compound & space group & theory & remark & net magnetic moment [μB/atom] \\
\hline
monoclinic Mn3S12Sb4Sm2 & C2/m & vdW-DF3-opt2 & in its own antiferromagnetic order; 4f moments left out & 0.00 \\
rock-salt gadolinium arsenide & - & BEEF-vdW & in its own antiferromagnetic order & 0.00 \\